DFT results

Crystal & Symmetry & System & Functional & Remark & Result \\
\hline
fcc-Cu(111)/C2/m-Al$_{8}$Mo$_{3}$(010) interface & - & layers listed bottom to top, 16:1 commensurate supercell, up to 2.9% strain, close-packed directions misaligned by 1° between successive crystals & LAK + Landauer transport & the same calculation in r2SCAN missed its lab check on sharp joins of pure metals; an idealized interface; sensitive to the cell, as the crystal has few channels & areal resistance 31.8 fΩ m²; average probability that an electron coming from the lower Cu is reflected 98.0 %; mean reflection probability, electrons incident from upper Al$_{8}$Mo$_{3}$ 42.9 %; Landauer conductance per unit cross-sectional area 0.02214 ×10¹⁵ S/m² \\
amorphous indium gallium zinc oxide with an atomic ratio of In:Ga:Zn = 10:1:1 & - & Ga atom (bonded to 4 O at 1.79 to 1.87 Å), pristine, quenched model 2 & HSE06 on r2SCAN geometries & such values missed their lab check; a learned potential made the glass & C_Q (e²qQ/h) of ⁷¹Ga -15.4 MHz \\
single W-for-Mo substitution 1.5 Å under the terminating Si plane of Mo$_{3}$Si(110) & - & - & rev-vdW-DF2 & - & W z-coordinate relative to the top atoms of the clean slab (positive towards vacuum) -1.53 Å; distance of W from the ideal lattice position 0.00 Å; shortest W–Mo distance 2.46 Å; shortest W–Si distance 2.65 Å; Bader charge on W 0.10 e; largest atomic displacement in the host lattice 0.02 Å \\
wurtzite zinc oxide & - & Si interstitial defect, in the most stable geometry along its diffusion pathway & DFT-HSE06 & a rival form or path lies close; not checked against measurements & minimum eigenvalue of the elastic dipole tensor P(q = +4), electron chemical potential at the VBM (positive for a defect that expands the host) 13.9 eV; second-largest principal value of the elastic dipole tensor P$_{ij}$ at q = +4 with the Fermi level at the valence band edge (positive sign for expansion) 19.1 eV; most positive principal value of the elastic dipole tensor for charge state +4, Fermi level pinned at the VBM (positive for an expansive defect) 21.5 eV \\
vitreous Al$_{2}$SiO$_{5}$ & - & one Ar atom, passing through a ring of 4 Al, 2 Si and 6 O at one periodic cell's bottleneck, centred 1.96 Å from the nearest atom of the undisturbed structure, closest contact 2.55 Å between Ar of the gas and O of the glass & r2SCAN+rVV10 & not checked against measurements; a learned potential made the glass; bonds of the glass change & E$_{a}$ for permeation (highest transition state on the easiest route through the glass vs. the free gas) 2.71 eV; diffusion barrier (highest point on the lowest-barrier path through the glass, relative to the lowest-energy site) 2.44 eV; ZPVE contribution to the permeation energy barrier 0.03 eV \\
an isolated pair of neutral Rh and Au atoms & - & lowest electronic state found, relative to the separate atoms & scalar-relativistic r2SCAN & not checked against measurements & interaction energy at a separation of 1.5 Å 27.29 eV; interaction energy at a separation of 1.6 Å 16.60 eV; interaction energy at a separation of 1.8 Å 5.023 eV; interaction energy at a separation of 2 Å 0.118 eV; interaction energy at a separation of 2.2 Å -1.875 eV; interaction energy at a separation of 2.4 Å -2.468 eV \\
Sb_3 on α-cristobalite SiO$_{2}$(101) with 4.9 F/nm² & - & minimum-energy configuration found, non-reacted with the surface & DFT-PBEsol & the same calculation in r2SCAN+rVV10 missed its lab check & −E$_{form}$ per atom of the adsorbed cluster, relative to isolated adatoms (positive = stable) 2.03 eV; energy to remove one atom from the cluster as an isolated adatom 2.61 eV; cluster binding energy per atom with respect to atoms in vacuum (> 0 if bound) 2.06 eV \\
Sc at the Σ11 (113)[1$\bar{1}$0] symmetric tilt grain boundary in fcc Cu & - & solute coverage of 1.18 nm⁻² & DFT-PBEsol & the same calculation in r2SCAN missed its lab check & solute segregation energy from its most stable site in bulk Cu to the most favourable segregation site (negative for exothermic segregation) -0.36 eV \\
gas-phase ion-pair formation e⁻ + Ga(MeCp)Me → Ga(MeCp)⁺ + CH3⁻ + e⁻ & - & - & B2GP-PLYP-D3(BJ)//ωB97X-D3(BJ) & not checked against measurements & E$_{th}$ (thermochemical, 0 K) 8.17 eV \\
AuAl$_{2}$ (purple plague) & Fm$\bar{3}$m, #225 & Cl interstitial defect & DFT-r2SCAN & a host atom left its site as it relaxed & relaxation volume in a 192-site supercell 27.6 Å³; minimum interatomic distance between the defect atom and Al 2.27 Å; net atomic charge of the Cl defect atom from Bader analysis -0.95 e \\
RhSi (rhodium silicide) & P2$_{1}$3, #198 & off-center C on Si's site & DFT-PBEsol & not checked against measurements & formation energy above that of the most favorable C site, at the Rh-rich extreme where the formation energy of a native defect falls to zero 0.00 eV; formation energy above that of the most favorable C site, at the Si-rich extreme where the formation energy of a native defect falls to zero 1.73 eV; formation energy relative to the most stable C site, at the midpoint of the chemical potential range 0.31 eV \\
hydroxylated monoclinic HfO2(-111), with 2.3 terminal OH and 2.3 bridging OH per nm² & - & Mo atom (in F4HMoO; bonded to 4 F and O, and to 2 O of the surface) of the adsorbed product of the step O-MoF5* + H2O → O-MoF4(OH)* + HF (earlier: MoF6 binds at O-H and loses F as HF), coverage 0.76 per nm² & r2SCAN ΔSCF on r2SCAN+rVV10 geometries & its lab check passed, but had no case like this; its calibration, in a metal, may not carry over; the product may have lower forms; less sure, as electrons probably drifted into a level that the hole pulls down; functionals disagree widely; less sure for a transition metal in a compound & Mo 3d5/2 core-level binding energy (CLBE, from the surface's pre-adsorption vacuum level, aligned to one measured peak) 239.27 eV \\